Task: estimate the transition-state theory on HSE06-D3(BJ)//r²SCAN+rVV10 with a ωB97M-V cluster correction result for the reaction Ge2H6(g) → GeH3* + GeH3* (dissociative adsorption; GeH3 goes to the Si atom and GeH3 to the Ge atom) at two bonded surface atoms (bare Si and bare Ge) on otherwise H-covered Si(110) (1.25 nm² cell) (remark: r2SCAN+rVV10 missed its lab check on barriers).
Answer: log10 of the rate of crossing the barrier in s⁻¹ (from the gas at 1 Torr, per free site, 400 °C) 0.1, log10 of the rate of crossing the barrier in s⁻¹ (from the gas at 1 Torr, per free site, 600 °C) 0.5, log10 of the rate of crossing the barrier in s⁻¹ (from the gas at 1 Torr, per free site, 800 °C) 0.8, log10 of the rate of crossing the barrier in s⁻¹ (from the gas at 1 Torr, per free site, 1000 °C) 1.0, log10 of the rate constant of crossing the barrier in s⁻¹ (from the adsorbed state, 400 °C) 7.4 and log10 of the rate constant of crossing the barrier in s⁻¹ (from the adsorbed state, 600 °C) 8.5

Q: What does transition-state theory on r²SCAN+rVV10 give for the etch step (*O)(*Si)(*SiCl)SiCl + Cl2(g) → (*O)(*Si)SiCl2 + *SiCl2 (Cl2 breaking the Si-Si dimer bond; O inserted in one of its back bonds) on Cl-terminated Si(100)-(2×1) (one Cl per dimer atom) (supercell cross-section 1.18 nm²) (remark: this method missed its lab check on barriers; a lower path may exist)?
A: The log10 of the rate of crossing the barrier in s⁻¹ (from the gas at 1 Torr, per free site, 25 °C) is -4.4, the log10 of the rate of crossing the barrier in s⁻¹ (from the gas at 1 Torr, per free site, 250 °C) is -1.5, the log10 of the rate of crossing the barrier in s⁻¹ (from the gas at 1 Torr, per free site, 600 °C) is 0.2, the log10 of the rate constant of crossing the barrier in s⁻¹ (from the adsorbed state, 25 °C) is 2.3 and the log10 of the rate constant of crossing the barrier in s⁻¹ (from the adsorbed state, 250 °C) is 6.4.

Q: What does transition-state theory on rev-vdW-DF2//r²SCAN+rVV10 give for the reaction O-Si(SiCl3)Cl2* + H2O → O-Si(SiCl3)Cl(OH)* + HCl (co-reactant's ligand exchange; following O-H* + Si2Cl6 → O-Si(SiCl3)Cl2* + HCl; the grafted Si is bonded to one O of the surface; SiCl3 = trichlorosilyl) on amorphous SiO₂ with 4.1×10¹⁴ OH/cm² (periodic surface cell, 1.45 nm²) (remark: r2SCAN+rVV10 missed its lab check on barriers; a higher saddle may lie on the way; one patch of a glass that a learned potential made)?
A: The log10 of the rate of crossing the barrier in s⁻¹ (from the gas at 1 Torr, per free site, 100 °C) is -0.3, the log10 of the rate of crossing the barrier in s⁻¹ (from the gas at 1 Torr, per free site, 200 °C) is -0.1, the log10 of the rate of crossing the barrier in s⁻¹ (from the gas at 1 Torr, per free site, 300 °C) is 0.1, the log10 of the rate of crossing the barrier in s⁻¹ (from the gas at 1 Torr, per free site, 400 °C) is 0.2, the log10 of the rate constant of crossing the barrier in s⁻¹ (from the adsorbed state, 100 °C) is 4.3 and the log10 of the rate constant of crossing the barrier in s⁻¹ (from the adsorbed state, 200 °C) is 5.7.

Q: What does transition-state theory on HSE06-D3(BJ)//r²SCAN+rVV10 with a CCSD(T) cluster correction give for the etch step (*N)2(*NH)SiF + H2O(g) → (*N)2SiF(OH)···*NH2 (H2O adding across the Si-N back bond (to *NH); biaxially strained by +4%) on β-Si₃N₄(0001) slab capped with 6.0 NH₂/nm² and 6.0 NH/nm² (supercell cross-section 1.62 nm²) (remark: r2SCAN+rVV10 missed its lab check on barriers)?
A: The log10 of the rate of crossing the barrier in s⁻¹ (from the gas at 1 Torr, per free site, 25 °C) is -20.2, the log10 of the rate of crossing the barrier in s⁻¹ (from the gas at 1 Torr, per free site, 250 °C) is -10.9, the log10 of the rate of crossing the barrier in s⁻¹ (from the gas at 1 Torr, per free site, 600 °C) is -5.8, the log10 of the rate constant of crossing the barrier in s⁻¹ (from the adsorbed state, 25 °C) is -16.6, the log10 of the rate constant of crossing the barrier in s⁻¹ (from the adsorbed state, 250 °C) is -5.0 and the log10 of the rate constant of crossing the barrier in s⁻¹ (from the adsorbed state, 600 °C) is 1.1.